First-principles data

1. gaseous InF2Br⁺, doublet, cation of: bromodifluoroindium: ωB97X-D3(BJ) vibrational wavenumber in the harmonic approximation (mode 1 out of 6, lowest first) 47 cm-1, vibrational wavenumber in the harmonic approximation (mode 2 out of 6, lowest first) 125 cm-1, vibrational wavenumber in the harmonic approximation (mode 3 out of 6, lowest first) 129 cm-1, vibrational wavenumber in the harmonic approximation (mode 4 out of 6, lowest first) 174 cm-1, vibrational wavenumber in the harmonic approximation (mode 5 out of 6, lowest first) 640 cm-1, vibrational wavenumber in the harmonic approximation (mode 6 out of 6, lowest first) 740 cm-1
2. Si(110) covered by a monolayer of hydrogen (one atom bound to each uppermost Si), reaction Si-H* + Si2H6 → Si-SiH3* + SiH4, 1.25 nm² cell, gas at 10 Pa: transition-state theory on r2SCAN+rVV10 (remark: this method missed its lab check on sticking probabilities) Arrhenius activation energy of the reaction from the adsorbed state at 250 °C 2.29 eV, log10(ν / s⁻¹) of the reaction out of the adsorbed state at 250 °C 11.3, log10 of the rate constant from the adsorbed state in s⁻¹ at 250 °C -10.7, log10 of the rate constant of the reverse reaction in s⁻¹ at 250 °C -12.7, log10 of the reactive sticking probability at 250 °C -24.4
3. H-Ge(111) surface with each top Ge atom singly terminated, etch step (*Ge)GeHCl2 + HF(g) → *GeH + GeHCl2F(g) (HF breaking the last Ge-Ge back bond), 1.25 nm² cell: r2SCAN+rVV10 (remark: this method missed its lab check on barriers) E(TS) − E(adsorbed reactants) 2.01 eV, energy of the transition state with respect to the infinitely separated reactants 1.72 eV, E<sub>a</sub>,rev (from adsorbed products) 1.74 eV
4. pair of neutral Cu and Tc atoms in vacuum, lowest electronic state found, the interaction energy over the bare nuclei's repulsion: scalar-relativistic r2SCAN (remark: not checked against measurements) interatomic screening function at 0.7 Å separation 0.0219, interatomic screening function at 0.8 Å separation 0.0144
5. OH-terminated β-Ga<sub>2</sub>O<sub>3</sub>(010) with 5.8 terminal and 5.8 bridging hydroxyls per nm², surface O atom (bonded to H and Ga, and to Mo of the adsorbate; 0.4 Å below the adsorbate-free surface's top heavy atom; one of 2 alike) beside the adsorbed product of the step O-H* + MoO2Cl2 → O-MoO2Cl* + HCl, coverage 0.73 per nm²: r2SCAN on r2SCAN+rVV10 geometries (remark: the product may have lower forms) O Bader charge (ground state) -1.29 e, q<sub>Bader</sub>(O) with the core hole (hole charge included) -0.99 e, difference between the highest and lowest initial-state O 1s shifts of like atoms 0.17 eV
6. KTaO<sub>3</sub> (perovskite), (001) film at +3% biaxial strain, space group Amm2: r2SCAN+rVV10 (remark: not checked against measurements) normalized projection of the VBM onto O atoms 1, normalised weight w_Ta at the conduction band edge 0.89, normalised weight w_O at the conduction band edge 0.09
7. Al3 Ti1 (space group I4/mmm, #139), interstitial nitrogen (N<sub>i</sub>) diffusion: r2SCAN (remark: not checked against measurements) diffusion barrier in the (001) plane without zero-point correction 1.46 eV, E<sub>m</sub> in the (001) plane (incl. ZPE) 1.44 eV
8. hydrogenated amorphous silicon, with 10% H (modelled as H12Si108), reaction Si-Si + H2 → Si-H + H-Si of one molecule with one Si-Si bond, at one 2.37 Å bond picked for a low transition state, with the attacked Si bonded to 4 Si, and the leaving Si to 4 Si at angles of 84°, 121° and 131° to the bond, with the molecule beside it, before it reacts: r2SCAN+rVV10 (remark: a learned potential made the glass) internuclear distance r(Si–Si), attacked atom to leaving atom 2.38 Å, Si···H separation of the attacked centre and the guest molecule's attacking atom 4.07 Å, attacking hydrogen–transferred hydrogen separation 0.76 Å, distance between the leaving-group silicon and the transferring hydrogen 2.94 Å
9. Cl in place of one Mo atom 2.5 Å below the Mo(111) surface: r2SCAN+rVV10 on rescaled rev-vdW-DF2 geometries (remark: the same calculation in rev-vdW-DF2 missed its lab check on pure metals) Cl-for-Mo substitutional energy with μ(Cl) = E(HCl, gas) − ½E(H<sub>2</sub>, gas) and μ(Mo) = E(solid Mo) per atom 4.43 eV, seg. energy (ref. like site at depth 5.2 Å, negative favors this site) 0.05 eV
10. reaction Ir(acac)* → Ir* + acac* on Ir(211), acac: acetylacetonate: RPBE//rev-vdW-DF2 (remark: this method puts whole depositions too far uphill) energy of reaction with all species adsorbed separately -0.21 eV
11. a-InGaZnO<sub>4</sub> model prepared by cooling at 3 K/ps, O atom (bonded to 1 In and 2 Ga; 3.89 Å from the defect) at an O vacancy (charge 0; the missing O was bonded to 1 In, 1 Ga and 1 Zn; nearest metals In at 1.7 Å, Zn at 2.0 Å, Ga at 2.1 Å, Zn at 2.8 Å and Ga at 3.1 Å): r2SCAN (remark: not checked against measurements; a learned potential made the glass; it may ionize in a larger cell; with the core hole its sign may differ) initial-state O 1s binding energy relative to the average for oxygen in the defect-free film 0.34 eV, defect-induced initial-state shift in the O 1s binding energy of the same atom 0.08 eV
12. free-standing θ-Al<sub>2</sub>O<sub>3</sub>(-201) slab (C2/m) with 6 cation layers, indexed on a 11.8 × 2.9 × 5.6 Å cell, bare: LDA on r2SCAN+rVV10 geometries (remark: not checked against measurements) γ<sub>surf</sub> (mean of both faces) 1.45 J m-2, energy relative to the bulk α (corundum, R-3c) phase 438.0 meV per cation, energy of the crystal that it was cut from relative to the bulk α (corundum, R-3c) phase 127.8 meV per cation, abs(E<sub>vac</sub>(top face) − E<sub>vac</sub>(bottom face)) 0.00 eV
13. 2H-MoS<sub>2</sub> (space group P6<sub>3</sub>/mmc, #194), silicon dopant on a molybdenum site: r2SCAN+rVV10 (remark: this charge state isn't settled) nearest-neighbor Si-S distance (charge state 0) 2.22 Å, Si dopant offset from the lattice site at q = 0 0.52 Å
14. loss of one H atom from adsorbed CH<sub>3</sub>NC(CH<sub>2</sub>)N to the surface, forming CH<sub>2</sub>NC(CH<sub>2</sub>)N* and H*, on Si-terminated NiSi<sub>2</sub>(111): rev-vdW-DF2 C-H separation at the saddle point for the dissociating bond 1.89 Å, absolute value of the transition-state imaginary frequency, frozen slab 451 cm-1, Q<sub>ads</sub>^TS (Bader, net) -2.25 e, zero-point energy contribution to the forward activation barrier -0.20 eV
15. amorphous In-Ga-Zn oxide (In:Ga:Zn = 2:1:1), Zn atom (neighbours O at 1.95, 1.99 and 2.07 Å; H at 1.61 Å; nearest metal Zn at 2.79 Å; 1.61 Å from the defect) at interstitial H (charge -1; as H on metal; nearest metals Zn at 1.6 Å, In at 2.1 Å, Ga at 2.7 Å, Zn at 2.8 Å and In at 3.2 Å): LAK on r2SCAN geometries (remark: such values missed their lab check; a learned potential made the glass; usually not the lowest form at this charge) C_Q(⁶⁷Zn) 23.4 MHz, η<sub>Q</sub> 0.17
16. [SnCl<sub>3</sub>(OH)(H<sub>2</sub>O)<sub>2</sub>](aq), octahedral, singlet: ωB97M-V/SMD//B3LYP-D4 with no outer waters intrinsic atomic orbital (IAO) charge of the Sn atom 1.58 e, mean IAO ligand charge ⟨q(Cl)⟩ -0.47 e, IAO charge per coordinated H2O (avg.) 0.19 e, OH ligand charge (IAO) -0.54 e, highest IAO charge on any H atom 0.446 e